First-principles data

Task: estimate the LAK on r²SCAN geometries result for an O atom (bonded to 1 In and 3 Ga at 1.94 to 2.28 Å) in amorphous oxide with a metal composition of In:Ga:Zn = 1:4:1 (quenched, defect-free, sample ID 2) (remark: such values missed their lab check; a learned potential made the glass).
Answer: ¹⁷O quadrupole coupling C_Q (eQV_zz/h) 1.39 MHz